Within DFT-r2SCAN, W2FeB2(110) [Immm, No. 71] is found to have a surface energy of 3.4 J/m².
Ba2In2O5 [Ima2, No. 46] was studied in r2SCAN+rVV10, where its net moment equals 0.0 μB per atom.
Pb2Mn3O8 [C2/m, No. 12] was studied in r2SCAN+rVV10, where its density equals 7.03 g/cm³, its energy above competing phases equals 1 meV/atom and its cohesive energy equals 4.89 eV/atom.
The (001) surface of Zr3Zn [I4/mmm] was studied in RPBE, where its adsorption energy of H by RPBE equals -0.94 eV.
Within DFT-r2SCAN, the (212) surface of FeAl3 [P42/mnm] (no spin) (remark: may be polar) is found to have a surface energy of 2.0 J/m².
RaCa6O(PO4)4 [R-3m, No. 166] was studied in DFT-r2SCAN, where its calculated band gap equals 5.0 eV.
Within r2SCAN+rVV10, Ba4Zn [I4/mmm, No. 139] is found to have a net moment of 0.0 μB per atom.
Li2Rh2C [P4/mmm, No. 123] was studied in r2SCAN+rVV10, where its energy of formation equals -0.1 eV per atom.
TiSnO4 [Cmmm, No. 65] was studied in the study of doping limits (r2SCAN+rVV10, against HSE06's band edges), where its n-type doping limit below the conduction-band bottom equals -0.36 eV and its p-type doping limit above the valence-band top equals 1.09 eV.
Pt7Cd [Fm-3m, No. 225] was studied in DFT-r2SCAN, where its volume equals 16 Å³ per atom.
Within r2SCAN+U, rutile (TiO2) is found to have a net moment of 0.0 μB per atom.
Na5Ag3S4 [Pccm, No. 49] was studied in DFT-r2SCAN, where its density equals 3.42 g/cm³, its energy above competing phases equals 148 meV/atom and its cohesive energy equals 2.89 eV/atom.
Zn2As2O7 [C2/m, No. 12] was studied in DFT-r2SCAN, where its net moment equals 0.0 μB per atom.
β-BiAsO4 was studied in r2SCAN+rVV10, where its calculated band gap equals 3.5 eV.
TiTaRu2 [Fm-3m, No. 225] (compare: mixture) was studied in RPBE, where its volume in RPBE equals 15.59 Å³ per atom and its formation energy in RPBE equals -0.539 eV per atom.
Within DFT-r2SCAN, Ti4TlAlC2 [P-6m2, No. 187] is found to have a shear modulus of 109 GPa and a Young's modulus of 260 GPa.
Within DFT-HSE06, Hf2AlN MAX phase is found to have an energy of formation of -1.1 eV per atom.
Within DFT-PBEsol, Sr2Pt4In3 [Cmce, No. 64] is found to have a volume of 21 Å³ per atom.
Within DD-RSH-CAM with spin-orbit coupling, NaAgF4 [I4/mcm, No. 140] is found to have a calculated band gap of 6.8 eV.
Within G₀W₀@r2SCAN, with spin-orbit coupling where it matters, at 300 K, AlAs (start: r²SCAN, carriers: holes) is found to have a density-of-states mass of the holes by G0W0 of 0.99 mₑ.
In experiments on CdIn2S4 (spinel, Fd-3m), the density is 4.934 g/cm³ (X-ray density). Within r2SCAN+rVV10, CdIn2S4 [I-4, No. 82] is found to have a density of 4.38 g/cm³, an energy above competing phases of 59 meV/atom and a cohesive energy of 3.46 eV/atom.
Within DFT-r2SCAN, CaCu5-type LaNi5 is found to have an elongation of the equilibrium shape of 1.089, a flatness of the equilibrium shape of 1, a share of the equilibrium shape on its main form of face of 33 %, a mean surface energy of the equilibrium shape of 1.87 J/m², a formation energy of a 5 nm particle of -0.034 eV per atom and a sphericity of the equilibrium shape of 0.97.
Mg2NiIrO6 [R3] was studied in DFT-r2SCAN, where its largest atomic moment equals 1.30 μB, its magnetisation equals 0.12 T and its lead of parallel spins over the best other order equals -207 meV per magnetic atom.
Within DFT-r2SCAN, GdCo2B2C [I4/mmm, No. 139] is found to have a net moment of 0.0 μB per atom.
The F interstitial in Bi2MoO6 [Aea2, No. 41] was studied in the study of a defect (r2SCAN, against HSE06's band edges), where its defect's formation energy in mid-gap, under the growth that favours it equals 1.78 eV and its mid-gap cost of interstitial F from its element equals -1.06 eV.
The (11-20) surface of ZnAl4As4Se [R3m] was studied in DFT-r2SCAN, where its ionization potential equals 5.6 eV.
In experiments on YScO3 (Pnma), the density is 4.931 g/cm³ (perovskite, from unit-cell volume). YScO3 [Pnma] was studied in r2SCAN0, where its calculated least direct gap equals 7.54 eV, its density equals 4.99 g/cm³ and its energy above competing phases equals 15 meV/atom.
Within G0W0 with spin-orbit coupling, NaLaTi2O6 [R3] is found to have a calculated band gap of 4.1 eV.
Within DFT-r2SCAN, Y8Pd7AgBi8(310) [F-43m, No. 216] is found to have a surface energy of 1.1 J/m².
BiGa7Nb8O32 [Cm, No. 8] was studied in r2SCANh, where its net moment equals 0.0 μB per atom.
KLiSi2O5 [P21, No. 4] was studied in G₀W₀@r2SCAN, where its calculated least direct gap by G0W0 with spin-orbit coupling equals 8.62 eV and its calculated excess of the least direct gap over the band gap by G0W0 with spin-orbit coupling equals 0.09 eV.
α′-Ga2S3 [Cc, No. 9] was studied in DFT-r2SCAN, where its hole mass in the heaviest direction equals 7.97 mₑ, its holes' distance to the next band at their edge equals 0.55 eV, its holes' least distance to the next band, among the states near their edge equals 0.50 eV and its distance from the holes' edge to the other spin's equals 0.00 eV.